* ferroelectric LiNbO₃ [R3c, No. 161], zirconium atom occupying a lithium lattice site: DFT (r2SCAN) (remark: the spin is unsure) number of unpaired spins in charge state +3 0.0, number of unpaired spins in charge state +2 1
* 2H-MoS₂, carbon atom occupying a sulfur lattice site: r2SCAN+rVV10 number of unpaired spins in charge state 0 0.0, number of unpaired spins in charge state -1 1, local magnetic moment on the C atom in charge state -1, within its PAW sphere 0.28 Bohr magnetons
* ScAl7N8 [Cm], Ge on Sc's site, an ordered alloy: DFT (r2SCAN) number of unpaired spins in charge state +1 0.0, number of unpaired spins in charge state 0 1, number of unpaired spins in charge state -1 0.0
* InAl₇N₈ [Cm, No. 8], iridium atom occupying an aluminum lattice site, chemically ordered alloy, 4b site, 4 N neighbors, mean bond length 1.90 Å: DFT (r2SCAN) (remark: the spin is unsure) number of unpaired spins in charge state +2 0.0, number of unpaired spins in charge state +1 1, number of unpaired spins in charge state 0 2, local magnetic moment on the Ir atom in charge state +1, within its PAW sphere 0.55 Bohr magnetons, local magnetic moment on the Ir atom in charge state 0, within its PAW sphere 1.19 Bohr magnetons